Sc6HfZr2N6 (P-31m), (2-1-11) surface by r2SCAN+rVV10 -> work function φ 2.99 eV
Ni5Si (Cmmm), (151) surface plane by r2SCAN -> work function φ 4.81 eV
Sc2CoRu (Fm-3m), (110) surface plane by r2SCAN -> work function φ 3.91 eV
BaCo2P4 (I4/mmm), (211) surface plane by r2SCAN -> work function φ 3.82 eV